Computed values

Formula & Space group & Case & Method & Remark & Result \\
\hline
HfSiO4 & I41/amd & La on Hf's site next to Y on Hf's site, in its lowest form at each charge & DD-r2SCAN & the supercell may bias an open shell's anisotropy; not checked against measurements & dE_f/dε_∥ ((001) biaxial strain, tension positive, charge state +1, EF = E_VBM) -523 meV/%; strain derivative of the defect formation energy for uniaxial stress along [100] (tensile strain positive), charge state +1, EF at the VBM, minimum over defect orientations -253 meV/%; formation energy change per unit tensile strain under [100] uniaxial stress, highest value over orientations, q = +1, EF at the valence band maximum -243 meV/% \\
monoclinic HfO₂ & - & (Sr_{Hf}–Ti_{Hf}) defect complex, in its lowest form at each charge & DD-r2SCAN & the pair may not be bound; the supercell may bias an open shell's anisotropy; not checked against measurements & dE_f/dε_∥ ((001) biaxial strain, tension positive, charge state -3, EF = E_VBM) -300 meV/%; dE^f/dε under [100] uniaxial tension, charge state -3, EF = EV -218 meV/% \\